Calculations on the PtSe$_2$/Ga$_2$S$_3$ heterobilayer with polar α-In$_2$Se$_3$-type Ga$_2$S$_3$ (1×1 on 1×1 cells, the polar layer strained to fit, the polar layer's dipole away from PtSe2, which lies on its sixfold side) with HSE06-D3(BJ) on r2SCAN+rVV10 geometries (remark: not checked against measurements) yield an electric potential of the vacuum above relative to the vacuum below of -1.633 V.

Calculations on monolayer MoSe2 on a polar monolayer of CuBiP2Se6 (2×2 on 1×1 cells, the polar layer strained to fit, the polar layer's dipole towards MoSe2, which lies on its side with the Cu) with HSE06-D3(BJ) on r2SCAN+rVV10 geometries (remark: not checked against measurements) yield an electric potential of the vacuum above relative to the vacuum below of 0.286 V.